[r²SCAN+rVV10] ruthenium ditelluride (Pa3̄, no. 205): density = 8.96 g/cm³, energy above competing phases = -411 meV/atom, cohesive energy = 4.31 eV/atom [experiment: density 9.066 g/cm³ (pyrite)]
[r²SCAN0] KCa₂₆O₂₇ (Fm3̄m, no. 225): volume = 13.8 Å³ per atom